orthorhombic Ca$_3$ZnO$_4$ (#25) was studied in DFT-PBEsol, where its electron effective mass equals 0.36 m_0.

HfSi4Ge5 (I-4m2) was studied in SevenNet-0 (machine-learned potential), where its formation energy equals 0.1 eV/atom.

monoclinic ordered MoVS$_{3.5}$Se$_{0.5}$ (#6) was studied in r2SCAN+rVV10 (remark: doubtful: it includes the strain energy of another functional's geometry), where its formation energy equals -1.0 eV/atom.

Within HSE06@PBE, orthorhombic ordered Si$_{0.5}$Ge$_{0.5}$O$_2$ (#65) ((001) plane strained biaxially by -0.75%) is found to have a calculated bandgap energy of 5.2 eV.

Within PBE+D3(BJ), monoclinic Zr$_2$TiMoSe$_8$ (#10) (under uniaxial strain of -3% in the [010] direction) is found to have a volume per atom of 21 Å3/atom.

monoclinic Au$_3$In$_2$Sn (#12) was studied in revTPSS, where its calculated bandgap energy equals 0.0 eV.

cubic Sn$_4$Ge$_3$C (#215) was studied in PET-MAD-S 1.6 (machine-learned potential), where its volume per atom equals 25 Å3/atom.

Within DFT-PBE, trigonal AlB$_2$P$_3$ (#156) (under uniaxial strain of -0.5% in the [0001] direction) (remark: doubtful: the gap is so narrow that the bands may be inverted) is found to have a reciprocal of the direction-averaged inverse hole effective mass of 0.363 m_0.